Computed values

crystal	space group	case	theory	work function [eV]	experiment
(001) B20 NiSi surface	P213	8.9 Å film	RPBE	4.52	NiSi (Pnma): work function = 4.82 eV
hafnium telluride (HfTe2)	P-3m1	sheet, 2 layers	r2SCAN meta-GGA	4.82	-